Calculated properties

interstitial C near the interface of SiO2 on 4H-SiC(1-100), 5.1 Å into the amorphous SiO2 from interface 2, bonded to 1 O + 1 Si at charge +2, bonded to 1 O + 2 Si at charge -2 by DFT-HSE06 (remark: one site in one model; a metastable level; includes a wider rearrangement of the stack; the defect moves or rebonds away from this site; not converged with the cell's size; this method missed its lab check) => transition level above valence band of 4H-SiC (+2/+1) 1.16 eV, transition level below conduction band of 4H-SiC (+2/+1) 1.97 eV, transition level above valence band of amorphous SiO2 (+2/+1) 3.53 eV, transition level below conduction band of amorphous SiO2 (+2/+1) 3.95 eV